Calculated properties

Crystal	System	Method	Remark	Result
H transfer from adsorbed SiH₃Cl to the surface, leaving adsorbed SiH₂Cl, on Si-terminated C54-TiSi₂(111) already bearing 4.4 CH₃CH(CH₃)O per square nanometer	1.36 nm² cell	harmonic transition-state theory on r²SCAN+rVV10//rev-vdW-DF2	the same calculation in rev-vdW-DF2 missed its lab check on clean surfaces' barriers; the surface itself rearranges; the layer rearranges into a higher form than its reference, and a lower one may exist; the layer has a lower arrangement that the search missed; counts from the reactant's rearranged layer; the top may be too high, as its layer is in a higher form than the reactant's; the search may have missed a lower arrangement of the layer	log10(k_rev/s⁻¹) at 300 °C, per site at unit coverages 11.2
the reaction SiH2I2* → SiHI2* + H* on Ni-terminated δ-Ni2Si(100) (axes b < a < c) precovered with 5.7 CO per nm²	1.05 nm² cell	harmonic transition-state theory on r²SCAN+rVV10//rev-vdW-DF2	the same calculation in rev-vdW-DF2 missed its lab check on clean surfaces' barriers; the layer rearranges into a higher form than its reference, and a lower one may exist; no saddle was found on the path	log10(k_rev/s⁻¹) at 300 °C, per site at unit coverages 9.9; log10(reaction probability per collision from the gas) at 300 °C, site blocking by the layer ignored 0.0